Simulation summary

V_O in a-In<sub>2</sub>O<sub>3</sub>, E<sub>F</sub> = E<sub>CBM</sub>, μ = ½E(O<sub>2</sub>) by HSE06 (relaxed in HSE06) (remark: a learned potential made the glass; not checked against measurements) → spread (σ) between samples of the formation energy at the lowest-energy site, charge state +2 0.21 eV
H at an interstitial site in amorphous In-Ti oxide (In:Ti = 5:1 at. ratio), E<sub>F</sub> = E<sub>CBM</sub>, μ = ½E(H<sub>2</sub>) by HSE06 (relaxed in HSE06) (remark: a learned potential made the glass; not checked against measurements; single trapped electrons weren't searched, and may be lower in hybrids) → spread (σ) between samples of the formation energy at the lowest-energy site, charge state +1 0.23 eV, standard deviation among samples of the energy of formation at the energetically most favourable site for charge -1, considering only hydridic H at charge -1 0.16 eV